Simulation summary

Experimentally, undoped ZnTiO3 (R-3) has a band gap of 3.1 eV. According to GGA-PBEsol, W substituting for Ti in LiNbO3-type ZnTiO3 (R3c) (1 in 8) has a calculated max. energy gap near E_F of 2.325 eV and a calculated electronic gap between occupied and empty levels of 0.000 eV.
At the GGA-PBEsol level, monoclinic Y₃ScAl₂N₆ (C2/m) shows a heat of formation of -1.49 eV atom⁻¹.
According to GGA-PBEsol, Hf incorporated on the Sr sublattice (Hf_Sr) in trigonal Ba₃Sr₂In₄ (P3̄m1) (site fraction 1/8) has a substitutional energy of 1.75 eV.
At the PET-OMat-S (machine-learned potential) level, Nb incorporated on the Zr sublattice (Nb_Zr) in trigonal Zr₆C₂N (P3̄1m) (site fraction 1/18) shows a substitutional energy of 0.50 eV.
According to HISS+SOC, a monoclinic bismuth niobate(010) slab (C2/c) (film 5.6 angstroms in thickness) has an E_vac − E_CBM of 4.88 eV.
At the vdW-DF3-opt1 level, a hexagonal ZrRh₃Ge₂(101̄0) slab (P6₃/mmc) (film 11.0 angstroms in thickness) shows a work function Φ of 4.82 eV.
At the r²SCAN+D4 level, a tetragonal Ag₄Al₃(101) slab (I4/mmm) (film 8.5 angstroms in thickness) shows a calculated bandgap energy of 0.00 eV.
At the HSE06 level, a rhombohedral Mg₂Zn₃S₂Te₃(112̄0) slab (R3m) (film 4.2 angstroms in thickness) shows an E_vac − E_CBM of 2.80 eV.
At the HSE06+D3(BJ) level, a 2D sheet of trigonal germanium phosphide (P3̄m1) (N = 3 layers) shows an E_vac − E_CBM of 4.40 eV.
According to HSE06, an orthorhombic zinc oxide(010) slab (Pbca) (film 9.6 angstroms in thickness) has an E_surf of 0.81 J/m².
According to optB88-vdW, monoclinic Pd₂Au₂Ag₃ (C2/m) (remark: doubtful: it includes the strain energy of another functional's geometry) has a heat of formation of -0.08 eV atom⁻¹.
At the r²SCAN+D3(BJ) level, I incorporated on the Te sublattice (I_Te) in orthorhombic Zn₄Se₃Te (Pmm2) (site fraction 1/4) shows a substitutional energy of 0.93 eV.
At the LDA level, Sn incorporated on the Ge sublattice (Sn_Ge) (site 1 of 3) in orthorhombic Ca₂Ir₃NiGe₄ (C222) (site fraction 1/12) shows a density of states N(E) averaged over approximately E_F ± 0.4 eV of 0.561 states/eV per atom.
At the LDA level, a monoclinic BiSO₃F(010) slab (P2₁/m) (film 7.1 angstroms in thickness) shows an E_vac − E_CBM of 3.45 eV.
According to r²SCAN, a tetragonal In₂GaPSb₂(100) slab (I4̄m2) (film 6.6 angstroms in thickness) has an avg. NN distance r_NN of 2.624 angstrom, a slab thickness d between the centres of the outermost atoms of 5.091 angstrom and a shortest nearest-neighbor distance of 2.551 angstrom.
At the r²SCAN level, an orthorhombic BeHgZnTe₃(010) slab (Imm2) (film 6.4 angstroms in thickness) shows an E_vac − E_VBM of 5.14 eV.
According to GGA-PBEsol, a trigonal MgHgBeS₃(112̄0) slab (P3m1) (film 3.9 angstroms in thickness) has an E_vac − E_VBM of 5.95 eV.
At the r²SCAN level, the (101) surface of ScTe4 (P4/mcc) (9.7 Å film) shows an E_surf of 0.22 J/m².
According to r²SCAN, a monoclinic SrTaF₇(010) slab (P2₁/m) (film 3.6 angstroms in thickness) has an E_surf of 0.38 J/m².
According to rVV10, a slab cut parallel to the (0001) plane of Ba₂NiF₆ (film thickness ~9 Å, plane indexed on the ordered lattice) has a highest spin magnetic moment among all atomic sites of 1.660 μ_B.
At the r²SCAN+SOC level, W substituting for V in ZrVAg (P4/nmm) (1 in 8) shows a density of states N(E) averaged over approximately E_F ± 0.4 eV of 0.836 states/eV per atom.
According to GGA-PBEsol, a trigonal tin ditelluride(0001) slab (P3̄m1) (film 11.4 angstroms in thickness) has a work function Φ of 4.91 eV.
At the HISS level, orthorhombic In₃As₂Sb (Cmc2₁) shows a calculated bandgap energy of 0.38 eV.
According to LDA, rhombohedral La₅As₄Bi (R3̄m) has a density of states N(E) averaged over approximately E_F ± 0.4 eV of 0.223 states/eV per atom.